Calculated properties

Within DFT (r2SCAN), MgTi6S12 (C2/m) is found to have an elastic constant (C46) of -14.7 GPa.
Within DFT (r2SCAN), Y6Ga2Al (Immm) is found to have a volume of 27.2 Å³/atom.
Sc6Rh5Ge (Immm) was studied in DFT (r2SCAN), where its resistivity times mean free path along worst axis equals 20.7 ×10⁻¹⁶ Ω m².
Within r2SCAN+rVV10, LaIn3Bi2 (C2/c) is found to have an interband ε2 (0.5 eV) of 122, an interband ε2 (0.75 eV) of 85, an interband ε2 (1 eV) of 60, an interband ε2 (1.25 eV) of 49, an interband ε2 (1.5 eV) of 42 and an interband ε2 (2 eV) of 25.
CaCu2Zn4 (I4/mmm) was studied in DFT (r2SCAN), where its field gradient Vzz (Ca) equals -0.57 ×10²¹ V/m², its field gradient's asymmetry (Ca) equals 0.00, its quadrupole coupling size (Ca) equals 0.564 MHz, its highest NQR line (Ca) equals 0.121 MHz, its field gradient Vzz (Cu) equals -2.33 ×10²¹ V/m² and its field gradient's asymmetry (Cu) equals 0.00.
LiEuSiO4 (P2_1/c) was studied in DFT (r2SCAN), where its computed band gap equals 0.67 eV.
Within DFT (r2SCAN), CaZn2Si2 (P4/nmm) is found to have an interband ε2 (0.5 eV) of 25, an interband ε2 (0.75 eV) of 25, an interband ε2 (1 eV) of 13, an interband ε2 (1.25 eV) of 8.8, an interband ε2 (1.5 eV) of 8.1 and an interband ε2 (2 eV) of 16.
Cs3RbAu2Bi2 (Pm) was studied in r2SCAN + spin-orbit coupling, where its r2SCAN gap with the coupling equals 1.18 eV.
Cu2Au3Zn4 (C2/m) was studied in DFT (r2SCAN) (remark: metallic, and in good metals electrons carry most of the heat), where its bulk over shear modulus equals 4.98, its longitudinal sound speed equals 3.72 km/s, its transverse sound speed equals 1.48 km/s, its mean sound speed equals 1.68 km/s, its Debye temperature equals 204 K and its minimum lattice thermal conductivity equals 0.62 W/(m K).
Within DFT (r2SCAN), BaLaPd4In2 (P-6m2) is found to have a computed band gap of 0.00 eV.
Zr2CoRhBi2 (Pm) was studied in DFT (r2SCAN), where its mean Bader basin volume (Zr) equals 15.5 Å³, its mean Bader basin volume (Co) equals 16.9 Å³, its mean Bader basin volume (Rh) equals 22.1 Å³ and its mean Bader basin volume (Bi) equals 27.5 Å³.
Within r2SCAN+U, Cr4V2O9 (P-3c1) is found to have a volume of 9.9 Å³/atom.